First-principles data

Compound, Space group, Method, Result
tetragonal SnBaCs2O4, "I-4, #82", r²SCAN+rVV10, m_h* (ab plane) 2.7 m_e; hole mass parallel to the c-axis 49 m_e
orthorhombic Al2Ga2Bi2O9, "Pbam, #55", r²SCAN, "m*_h,a 2.0 m_e; hole effective mass along b 3.6 m_e; hole mass parallel to the c-axis 10 m_e"
tetragonal Ag2TlAsO4, "I-42m, #121", r²SCAN, m_h* (ab plane) 1.2 m_e; hole mass parallel to the c-axis 2.2 m_e
tetragonal CuAgLa2O2S2, "P-4m2, #115", r²SCAN, m_h* (ab plane) 0.84 m_e; hole mass parallel to the c-axis 2.8 m_e
monoclinic C7H10N2O5, "P2_1, #4", r²SCAN+rVV10, "m*_h,a 3.0 m_e; hole effective mass along b 3.9 m_e"
GdTbAg2Te4, Cmm2, r²SCAN+rVV10, "hole mass parallel to the c-axis 0.36 m_e; m*_h,a 0.51 m_e; hole effective mass along b 0.52 m_e"
SnTaNbO6, Cm, r²SCAN, m_h* (11° from c) 1.8 m_e; hole effective mass along b 2.4 m_e; valence-band hole effective mass at an angle of 11° to the reciprocal axis a* 8.8 m_e
orthorhombic GdNiSO7H3, "Pnma, #62", r²SCAN+U, "hole effective mass along b 5.1 m_e; hole mass parallel to the c-axis 36 m_e; m*_h,a 45 m_e"